Ga2AlAs3 (Imm2), (100) surface, 10.1 Å film; rSCAN; E_vac − E_VBM 5.39 eV
WZ aluminium arsenide(11-20) surface, 4.0 Å thin film; HSE06@PBE; E_vac − E_VBM 6.16 eV; vs experiment: AlAs (F-43m): ionisation energy 6 eV